We ran LAK on r2SCAN geometries on an O atom (bonded to 1 In, 1 Ga and 1 Zn at 1.87 to 2.10 Å) in underdense amorphous InGaZnO4 of density 4.75 g/cm³ (defect-free, quenched sample 7) (remark: such values missed their lab check; a learned potential made the glass) and found that its C_Q(¹⁷O) is 4.60 MHz.